{"formula": "Ge5C", "sg": "P-62m", "xc": "DFT-PBE", "remark": "without LO-TO splitting", "maximum zone-center phonon frequency (no LO-TO splitting) [cm^-1]": 838}
{"formula": "Co2Au3In3", "sg": "P3m1", "xc": "DFT (LDA)", "volume per atom [Å³/atom]": 18.9}
{"formula": "SnSi3", "sg": "P3m1", "xc": "PW91", "remark": "doubtful: the gap is so narrow that the bands may be crossed or inverted", "calculated Eg (direct) [eV]": 0.035}
{"formula": "TaW2ReSe8", "sg": "No. 25", "case": "+1.6% uniaxial strain along [001]", "xc": "PBE+D3(BJ)", "density of states N(E) averaged over approximately EF ± 0.4 eV [states/eV per atom]": 0.383, "largest local spin magnetic moment μ_spin [Bohr magnetons]": 0.001, "energy difference ΔE with respect to the unstrained lattice [meV atom⁻¹]": 2.388, "uniaxial stress σ (positive in tension) [GPa]": 2.365}
{"formula": "chalcopyrite MgSnAs2", "xc": "DFT-PBEsol", "volume per atom [Å³/atom]": 27.6}
{"formula": "HfZrN2", "sg": "P-6m2", "xc": "DFT-PBEsol", "volume per atom [Å³/atom]": 11.6}
{"formula": "Ag3Bi2AsSe6", "sg": "No. 164", "case": "on the lattice of Ag3Bi2SbSe6", "xc": "DFT (r2SCAN)", "average nearest-neighbour interatomic distance [angstrom]": 2.884, "⟨d⟩ from the As site to its 6 NNs [angstrom]": 2.808}
{"formula": "Sr6GaN5", "sg": "No. 193", "xc": "r²SCAN+D3(BJ)", "Debye temperature from elastic constants [K]": 325.6}
{"formula": "MgMn2Te3", "sg": "No. 164", "xc": "HSEsol", "calculated Eg (direct) [eV]": 2.104, "largest local spin magnetic moment μ_spin [Bohr magnetons]": 4.462}
{"formula": "Hf3ZrO8", "sg": "No. 25", "case": "+3% uniaxial strain along [010]", "xc": "DFT-PBE", "d_max from O to its first coordination shell [angstrom]": 2.109, "mean transverse strain ε_trans [%]": -0.936}
{"formula": "cubic AlN", "sg": "No. 216", "case": "-2% biaxial strain in the (111) plane", "xc": "DFT-PBEsol", "lowest zone-center optical phonon frequency (negative if imaginary) [cm^-1]": 673.7}
{"formula": "SnVGe2", "sg": "No. 115", "xc": "PET-OMat-S (machine-learned potential)", "remark": "without LO-TO splitting", "maximum zone-center phonon frequency (no LO-TO splitting) [cm^-1]": 291}
{"formula": "CrSb2", "sg": "Fdd2", "case": "-1.5% biaxial strain in the (010) plane", "xc": "DFT (LDA)", "density of states N(E) averaged over approximately EF ± 0.4 eV [states/eV per atom]": 0.360, "largest local spin magnetic moment μ_spin [Bohr magnetons]": 3.017, "experimental value": "unstrained CrSb2 (marcasite/loellingite type, Pnnm): ordered moment = 1.94 μB (for Cr, 4 K, neutron diffraction)"}
{"formula": "InGa3Te2Se2", "sg": "P3m1", "xc": "vdW-DF-cx", "volume per atom [Å³/atom]": 28.9}
{"formula": "Y2O3", "sg": "No. 167", "case": "-2.4% biaxial strain in the (11-20) plane, other dimensions held", "xc": "WC", "energy difference ΔE with respect to the unstrained lattice [meV atom⁻¹]": 16.90, "mean in-plane normal stress in the tension-positive convention [GPa]": -8.233}
{"formula": "Bi2YScO6", "sg": "No. 156", "xc": "DFT (r2SCAN)", "volume per atom [Å³/atom]": 13.9}
{"formula": "YH2F", "sg": "No. 123", "xc": "PET-MAD-S 1.6 (machine-learned potential)", "bulk modulus B [GPa]": 50}
{"formula": "PdCu5", "sg": "No. 12", "case": "-0.8% biaxial strain in the (010) plane", "xc": "DFT-PBEsol", "density of states N(E) averaged over approximately EF ± 0.2 eV [states/eV per atom]": 0.306}
{"formula": "BiSbGa2Te6", "case": "two-dimensional (2D) nanosheet, +1.5% biaxial strain in its plane", "xc": "DFT-PBE", "average electron effective mass [m_0]": 0.21}
{"formula": "RuIrO4", "sg": "P21/c", "xc": "MACE-MPA-0 (machine-learned potential)", "lowest zone-center optical phonon frequency (negative if imaginary) [cm^-1]": 151.6}
{"formula": "La2Ir2I", "sg": "No. 194", "xc": "DFT-PBE", "enthalpy of formation [eV per atom]": -1.03}
{"formula": "KB2C6", "sg": "No. 38", "case": "+0.5% uniaxial strain along [010]", "xc": "DFT-PBE", "a-axis lattice constant [angstrom]": 5.468, "b lattice parameter [angstrom]": 5.137, "lattice parameter c [angstrom]": 9.029, "volumetric mass density [g/cm^3]": 1.738, "average nearest-neighbour interatomic distance [angstrom]": 1.639, "shortest B–X distance (X in the first shell) [angstrom]": 1.521}
{"formula": "Fe4CoPdNi2", "sg": "No. 38", "xc": "EAM (force field)", "isotropic shear modulus μ (Hill approximation) [GPa]": 41.14, "Young's modulus (Voigt–Reuss–Hill average) [GPa]": 112.4}
{"formula": "SnPtS2Se2", "sg": "No. 6", "xc": "PBE+D3(BJ)", "calculated Eg (direct) [eV]": 0.597}